rev-vdW-DF2 gives the (100) In3GaAl2N6 surface [C2] (5.0 Å thick film) an IP of 5.18 eV. r2SCAN+D3(BJ)+SOC gives the (001) MgY2F8 surface [C2/m] (12.9 Å thick film) an IP of 8.33 eV. r2SCAN+rVV10 gives the (010) LiAg3Ru2O6 surface [C2/m] (4.4 Å thick film) an IP of 5.66 eV. WC gives the (100) Ag2S3 surface [Fdd2] (12.0 Å thick film) an IP of 5.42 eV. r2SCAN+D3(BJ) predicts that the (001) Lu2ZrO5 surface [Cmcm] (5.4 Å thick film) has an IP of 4.54 eV. HSEsol gives the (001) Cs2ZrCl4Br2 surface [C2/m] (12.2 Å thick film) an IP of 7.32 eV. r2SCAN+D4 gives the (110) CdSiP2 chalcopyrite surface (18.0 Å thick film) an IP of 5.68 eV. GGA-PBEsol gives the (010) Ag2AlF5 surface [Immm] (14.0 Å thick film) an IP of 6.82 eV.